a-SiO2 with a surface OH coverage of 4.1 per nm², reaction O-H* + WF6 → O-WF5* + HF at a full inhibitor layer of (dimethylamino)trimethylsilane (bound by SiMe3(NMe2) + H* → SiC3H9* + C2H7N; 2.8 per nm²), less one molecule per cell,, surface cell area 1.45 nm², p = 10 Pa
functional: transition-state theory on HSE06-D3(BJ)//r2SCAN+rVV10
remark: not checked against measurements; one patch of a glass that a learned potential made; the slab has a lower form; with estimated vibrations
log₁₀ of the net reaction rate per surface site (s⁻¹) at 250 °C, side reactions ignored: -7.0
log₁₀ of the net reaction rate per surface site (s⁻¹) at 400 °C, side reactions ignored: -5.5
log₁₀ of the net reaction rate per surface site (s⁻¹) at 550 °C, side reactions ignored: -4.5